DFT results

| Formula | Case | Theory | Remark | Result |
|---|---|---|---|---|
| Al0.25Ga0.75N capped with SiO2 on its polar surfaces | N atom (bonded to 1 Si at 1.80 Å and 3 Ga at 2.00 to 2.02 Å; 3.3 Å from the defect's centre; 0.5 Å into the Al0.25Ga0.75N from the interface at the N face (000-1) of Al0.25Ga0.75N) at an N dangling bond (backed by two Al and one Ga) with O in place of the N (charge 0; 1.0 Å into the Al0.25Ga0.75N from the interface at the N face (000-1) of Al0.25Ga0.75N) in a stack | r2SCAN ΔSCF on HSE06 geometries | atoms' shifts narrowly missed their lab check; one small model of the interface | ΔEB(N 1s) relative to the same atom in the defect-free system 0.13 eV |
| amorphous indium gallium zinc oxide with an atomic ratio of In:Ga:Zn = 4:1:1 | O atom (bonded to 1 In and 3 Zn at 1.99 to 2.22 Å), non-defective cell, melt-quench realization 5 | r2SCAN with semicore states | such values missed their lab check; a learned potential made the glass | C_Q(¹⁷O) -1.78 MHz |